crystal  symmetry  case  theory  remark  result
Cd2Zn4SeTe5  P1  -  HSE06  -  theoretical largest gap near EF 1.431 eV; theoretical energy of the lowest unoccupied state relative to the highest occupied state 1.431 eV
FeCo3Pd2  P3m1  -  r2SCAN  -  formation energy 0.0 eV atom⁻¹
diamond cubic Sn  -  Hf_Sn, 1 in 32  PBEsol  -  DOS within ~0.4 eV of EF 0.152 states/eV per atom
Ti2TaNb3Mn6  I4mm  -  PBEsol  -  formation energy -0.2 eV atom⁻¹
Pd3In  Pmmn  -  r2SCAN  -  cell parameter a 4.613 angstrom; b lattice parameter 5.806 angstrom; unit cell dimension c 4.777 angstrom; density 11.27 g/cm^3; mean nearest-neighbor separation 2.784 angstrom; shortest nearest-neighbor distance 2.782 angstrom
Al8P7As  Amm2  Ga_Al (site 6 of 6), 1 in 16  r2SCAN  -  cell parameter a 3.892 angstrom; b lattice parameter 7.785 angstrom; unit cell dimension c 21.98 angstrom; mean dopant-site bond length (CN = 4) 2.380 angstrom; lattice volume change on a per-atom basis -0.077 %
TaCoNiSi3  R3m  -  MACE-MPA-0 (machine-learned potential)  -  stiffness matrix element C44 54.94 GPa; Poisson's ratio from the Hill-averaged bulk and shear moduli 0.358; longitudinal wave velocity of the polycrystalline aggregate 5.811 km s⁻¹; polycrystalline transverse sound velocity 2.733 km s⁻¹; θD^el 377.5 K
Zr5C2N3  I4/mmm  V_C^{0}, 50-atom cell  r2SCAN  -  DOS within ~0.4 eV of EF 0.255 states/eV per atom
IrO3  R-3c  (11-20) face, 7.2 Å film  HSE06  -  DOS within ~0.2 eV of EF 0.368 states/eV per atom
Zr3Cu4Al2  C2/m  (110) face, 7.6 Å film  PBEsol  -  surface energy σ 1.9 J m⁻²
ScCr2Te4  C2/m  (001) face, 18.4 Å film  HSE06  -  theoretical band gap Eg 0.0 eV
Sc4AsTe3Se  Cm  -  r2SCAN  -  mean Se–neighbor distance (5 nearest neighbors) 2.835 angstrom; mean Te–neighbor distance (5 nearest neighbors) 2.936 angstrom
TaNi4Al5  P4/mmm  -  PBEsol  -  volume per atom 13 Å3/atom
Ta2Mo  P4/nmm  -  r2SCAN  -  formation energy -0.1 eV atom⁻¹
Pd2AgSn  Fm-3m  (110) face, 6.8 Å film  HSE06  doubtful: it includes the strain energy of another functional's geometry  surface energy σ 1.0 J m⁻²
TlSe-type InGaSe2  -  -  SCAN  doubtful: it includes the strain energy of another functional's geometry  formation energy -0.5 eV atom⁻¹
Mg2ZnNiO4  Pm  -  TASK  -  net spin moment 0.2 μ_B/atom
FePtNi2  I-4m2  -  PET-OMat-S (machine-learned potential)  -  formation energy -0.2 eV atom⁻¹
ZrTi5C6  P-3m1  B_C (site 1 of 3), 1 in 24  PBEsol  -  substitution energy 1.2 eV
TiPtS4  P-3m1  Ta substituting for Ti, 1 in 4  rev-vdW-DF2  -  substitution energy 0.8 eV
Ca2Ir3O8  R-3m  V_Ir^{0}, 26-atom cell  OFR2  -  DOS within ~0.4 eV of EF 0.667 states/eV per atom
NiAs-type CoSb  P63/mmc  (11-20) face, 5.7 Å film  HSE06  -  DOS within ~0.4 eV of EF 0.355 states/eV per atom; spin polarization around the Fermi energy 10.90 %; maximum atom-resolved spin moment 1.834 Bohr magnetons
Cd2Hg5Te7  I-4m2  neutral Cd vacancy, 28-atom cell, from the pure elements  r2SCAN  -  ΔEf 2.7 eV
Hf6CoPd2  Amm2  (010) face, 20.6 Å film  r2SCAN+rVV10  doubtful: it includes the strain energy of another functional's geometry  surface energy σ 1.8 J m⁻²
Zr3TiTa2Ge4  Amm2  -  r2SCAN  -  volume per atom 18 Å3/atom
Sc4Au2AgGa  R-3m  (11-20) face, 7.1 Å film  r2SCAN  -  surface energy σ 1.2 J m⁻²
IrNiO4  -  thin (010)-oriented layer, about 12 Å thick ({110} on the underlying tetragonal axes), with S for the outermost O  HSE06  -  DOS within ~0.2 eV of EF 0.149 states/eV per atom; spin polarization around the Fermi energy 58.75 %; maximum atom-resolved spin moment 1.407 Bohr magnetons
ZrTa3C4  I4/mmm  V_C^{0} (next to 5 Ta and 1 Zr), 40-atom cell, from the pure elements  WC  doubtful: it includes the strain energy of another functional's geometry  ΔEf 0.7 eV
GaS  C2/m  atomically thin sheet, 2 layers  HSE06+D3(BJ)  -  electron affinity χ 3.3 eV
Ca8Bi5S  I-4  Pb_Bi (site 1 of 2), 1 in 10  LAK  -  DOS within ~0.4 eV of EF 0.342 states/eV per atom
CrPd6Zn  Pmmm  Pt_Pd (next to 2 Cr, 8 Pd and 2 Zn), 1 in 24  PBEsol  -  DOS within ~0.4 eV of EF 0.986 states/eV per atom; total magnetic moment per cell 0.000 Bohr magnetons; maximum atom-resolved spin moment 2.722 Bohr magnetons
ZrTa2Al4  I4/mmm  Zr_Al^{0}, 28-atom cell, from the pure elements  LDA  doubtful: it includes the strain energy of another functional's geometry  ΔEf 1.4 eV